HgZn2S3, thin (11-20)-oriented layer, about 8 Å thick (on the ordered crystal's own axes), with Te for the outermost S / PBEsol+D3(BJ) / electron affinity (EA): 3.91 eV